First-principles data

KBe2BO3F2 in R32, -2.25% biaxial strain in the (10-10) plane / r2SCAN meta-GGA / unit-cell parameter c 18.12 Å / ρ 2.531 g/cm³ / average nearest-neighbor distance 1.578 Å / minimum first-shell coordination distance d_min of F 1.516 Å / maximum first-shell bond length around fluorine 1.516 Å / ε_⊥ (normal to the (10-10) plane) 0.889 %; vs experimental value: unstrained KBe2BO3F2 (R32): a = 4.427, c = 18.744 Å, density 2.4 g/cm³ (single crystal)